AuCu5Sn4Bi2 in Cm, #8 by PET-OMAD-S (machine-learned potential) → compression modulus 83 GPa